Calculated properties

compound	space group	method	remark	net magnetic moment μ [μ_B/atom]
orthorhombic AlPt2Sr2	Immm	r²SCAN	-	0.00
cubic Ga2IrLi	Fm-3m	LDA	-	0.00
orthorhombic Ti3AlO8	Pmmn	r2SCAN+U	the magnetic order is undecided	0.08
rhombohedral Sn5Ga3Co8Ta8Li3	R3m	r²SCAN	-	0.00